First-principles data

| formula | space group | case | functional | remark | result |
|---|---|---|---|---|---|
| monoclinic Cu2Ga2SeS3 | C2 | - | r²SCAN | - | lattice thermal conductivity along a at 300 K by the Boltzmann equation in r2SCAN 9.43 W/(m K); lattice thermal conductivity along b at 300 K by the Boltzmann equation in r2SCAN 8.33 W/(m K); lattice thermal conductivity along c at 300 K by the Boltzmann equation in r2SCAN 9.34 W/(m K); free path beyond which half of the heat is carried at 300 K by the Boltzmann equation in r2SCAN 178.3 nm; mean lattice thermal conductivity with one isotope of each element at 300 K by the Boltzmann equation in r2SCAN 9.19 W/(m K); share of the heat-carrying phonons' scattering that is by four-phonon collisions at 300 K by the Boltzmann equation in r2SCAN 11.5 % |
| BaRuO4 | I41/a | - | r²SCAN | - | largest atomic moment 0.80 μB; magnetisation 0.00 T; lead of parallel spins over the best other order -6 meV per magnetic atom |
| C15 HfMo2 | - | (311) face | r²SCAN | - | surface energy 2.8 J/m² |
| tetragonal intermetallic Pt2CuAl | P4/mmm | - | r²SCAN | - | density 14.51 g/cm³; energy above competing phases 12 meV/atom; cohesive energy 5.46 eV/atom; states at Fermi level 0.18 per eV per atom |
| ZnAl | R-3m | - | r2SCAN+D4 | - | formation energy 0.0 eV per atom |
| monoclinic cadmium zinc telluride (CdZn2Te3) | Cc | (33-1) face | r²SCAN | - | surface energy 0.3 J/m² |
| tetragonal zirconium rhodium antimonide (Zr10RhSb5) | I422 | - | r²SCAN | - | formation energy -0.8 eV per atom |
| triclinic terbium copper oxide (Tb3CuO6) | P-1 | element: O, hole: whole | r2SCAN, with a whole hole | - | first inflection of the O K edge with a whole hole 528.3 eV; first peak of the O K edge with a whole hole 528.7 eV; cross-section at the first peak of the O K edge with a whole hole 0.378 Mb; tallest peak of the O K edge with a whole hole 536.9 eV |
| Pb7Ti3O20 | Cmmm | - | r²SCAN | - | volume 13 Å³ per atom |
| monoclinic scandium dioxide | C2/m | - | r2SCAN with independent particles and HSE06's gap | - | Abbe number 40.9; spread of the onset of absorption between polarisations 0.07 eV; electronic permittivity by independent particles 4.06; limiting solar efficiency of a film 500 nm thick 0.0 %; absorption coefficient at 589 nm 0.00 per μm |
| trigonal sodium scandium sulfide (NaSc2S3) | P-3m1 | - | r²SCAN | - | volume 19 Å³ per atom |
| monoclinic copper manganese oxide (Cu6Mn9O20) | Cm | - | r2SCAN+U | - | volume 10 Å³ per atom |
| MgHfF6 | R-3 | - | r²SCAN | - | volume 15 Å³ per atom |
| Y4NiMnCr2O12 | P-1 | temperature: 300 | r²SCAN | - | share of the heat-carrying phonons' scattering that is by four-phonon collisions at 300 K by the Boltzmann equation in r2SCAN 5.2 %; free path beyond which half of the heat is carried at 300 K by the Boltzmann equation in r2SCAN 63.7 nm |
| rhombohedral intermetallic Sc3Mg8 | R-3m | - | r2SCAN+rVV10 | - | density 2.21 g/cm³; energy above competing phases 12 meV/atom; cohesive energy 2.49 eV/atom; states at Fermi level 0.56 per eV per atom |
| GaTaO4 | C2/m | - | r²SCAN | - | density 7.01 g/cm³; energy above competing phases 11 meV/atom; cohesive energy 6.37 eV/atom |
| rhombohedral intermetallic Sc4NiPt2 | R-3m | - | the bands' velocities (r2SCAN, with PBEsol's spin-orbit correction) | - | plasma energy in r2SCAN, with any correction for spin-orbit coupling 3.12 eV |
| triclinic zirconium sulfide (Zr5S7) | P-1 | - | r²SCAN | - | mean ε2 of the transitions between bands from 800 to 2500 nm 36.1; mean absorption of a small sphere in water from 700 to 1350 nm 6.0 μm² per μm³; mean absorption of a small sphere in water from 400 to 700 nm 33.5 μm² per μm³ |
| smirnite (Bi2O2(TeO3)) | - | - | r2SCAN+D4 | - | shear modulus 30 GPa; Young's modulus 75 GPa |
| tetragonal digallium pentatelluride | I4/m | - | r2SCAN with spin-orbit coupling | - | inversion energy by r2SCAN (negative if inverted) 1.69 eV |
| tetragonal intermetallic NiCu2Zn | P4/mmm | - | anisotropic Eliashberg theory in r2SCAN | - | superconducting temperature by anisotropic Eliashberg theory in r2SCAN, with any correction for spin-orbit coupling 0.0 K |
| CaZnO2 | Pmc21 | - | HSE | - | net magnetic moment 0.0 μB per atom |
| fresnoite-type Tl2V3O8 | - | - | r2SCAN+U | the magnetic order is undecided | largest atomic moment 0.66 μB; magnetisation 0.05 T; lead of parallel spins over the best other order 0.0 meV per magnetic atom |
| orthorhombic vanadium nickel phosphide (VNiP) | Pnma | - | r²SCAN | - | shear modulus 107 GPa; Young's modulus 268 GPa |